* L12 Cu3Al [Pm-3m, #221]: GGA-PBEsol formation energy -0.19 eV atom⁻¹ [experiment: Cu3Al (phase not stated): formation enthalpy -16.8 kcal/mol (298 K)]
* tetragonal BaLa2CdS5 [I4/mcm, #140]: r²SCAN formation energy -2.10 eV atom⁻¹
* orthorhombic Ti2Mg3Al3 [Pmmm, #47]: MACE-MPA-0 (machine-learned potential) formation energy -0.16 eV atom⁻¹
* rhombohedral Ga2S2Te [R-3m, #166]: r²SCAN+D3(BJ) formation energy -0.50 eV atom⁻¹